Computed values

CaGaGeH [P3m1] / PBE (remark: doubtful) / mean nearest-neighbor separation 2.125 Å
Ga2NP [P3m1, no. 156], +2.4% uniaxial strain along [0001], other dimensions held / r2SCAN / calculated band gap 0.0 eV
CdMg2CoO4 [Pm, no. 6] / PET-OMat-S (machine-learned potential) / average volume per atom 13 Å^3/atom
ordered Si0.5Ge0.5 [R3m, no. 160], -0.5% biaxial strain in the (11-20) plane / PBEsol / average volume per atom 21 Å^3/atom
PbSb2Te4 [R-3m, no. 166], +1.5% biaxial strain in the (0001) plane / r2SCAN+rVV10 / lattice strain perpendicular to the (0001) planes -1.760 %
GePb2 [I-4m2] / PBE / heat of formation 0.3 eV per atom
In2GaSb2As [Imm2, no. 44] / r2SCAN / average volume per atom 31 Å^3/atom
MgCd5Se3Te3 [P3m1, no. 156] / optB86b-vdW / average volume per atom 32 Å^3/atom
Cd5Al3 [Amm2, no. 38], -1.5% biaxial strain in the (001) plane / PBEsol (remark: doubtful: the cells may differ in a second way, such as a distortion that only some of them made, so their differences needn't come from the stated change) / density of states within about 0.2 eV of the Fermi energy 0.356 states/eV per atom / strain energy per atom 2.352 meV/atom / ⟨σ∥⟩ (tension positive) -1.657 GPa
Ga2Al2GeO8 [C2/m] / HSE06@PBE / calculated minimum direct band gap 4.920 eV
CaCuOSe [Pmmm, no. 47], on the lattice of CaCuOS / PBEsol / mean nearest-neighbor separation 2.228 Å / mean distance d_avg of the 2 nearest atoms from the Se site 2.198 Å
Pb2Cd2SSe3 [Pm, no. 6] / PET-OMat-S (machine-learned potential) / heat of formation -0.5 eV per atom
BaIn2 [P4/nmm], -4.5% uniaxial strain along [110] / r2SCAN / wavenumber of the lowest-lying optical phonon at the Brillouin zone centre (negative if imaginary) 48.61 1/cm
Ga2AlAs2Sb [P3m1] / r2SCAN / calculated band gap 0.3 eV
TiSnS4, 2D slab, +1.5% biaxial strain in its plane / MACE-MPA-0 (machine-learned potential) (remark: without LO-TO splitting) / highest Γ-point phonon frequency 290 1/cm
TiO2 [Fd-3m] / PBEsol (remark: without LO-TO splitting) / highest Γ-point phonon frequency 993 1/cm; vs experiment: TiO2 (rutile, P42/mnm): highest zone-centre phonon 826 cm⁻¹ (B2g, highest Raman-active mode)
In4P3N [P-43m], -0.8% biaxial strain in the (001) plane / GFN1-xTB (tight binding) / strain energy per atom 0.773 meV/atom / ⟨σ∥⟩ (tension positive) -0.649 GPa
Al5PAs4 [I-4], -4.5% biaxial strain in the (001) plane, other dimensions held / PBE+D3(BJ) / calculated minimum direct band gap 1.499 eV
ScAlN2 [P4/mmm], -0.8% biaxial strain in the (110) plane / PBE / average volume per atom 10 Å^3/atom
CdGa [Pnma, no. 62] / r2SCAN / ρ_calc 7.181 g/cm3 / mean nearest-neighbor separation 2.748 Å / b lattice parameter 4.125 Å / mean distance d_avg of the 10 nearest atoms from the Cd site 3.009 Å
ordered MnS0.5Te0.5 [R3m, no. 160], +0.75% shear strain between [0001] and [11-20] / revTPSS / net magnetization 2.5 μB per atom
SnGeTi2O8 [P3, no. 143], at 3 GPa / r2SCAN / directionally averaged hole effective mass (harmonic mean) 3.127 m₀
hcp Ti, +1.5% uniaxial strain along [1-100], other dimensions held / MEAM (force field) / wavenumber of the lowest-lying optical phonon at the Brillouin zone centre (negative if imaginary) 169.5 1/cm
ordered GeSe0.5Te0.5 [Cm, no. 8], +2% biaxial strain in the (010) plane, other dimensions held / PBEsol / electron effective mass m* 0.23 m₀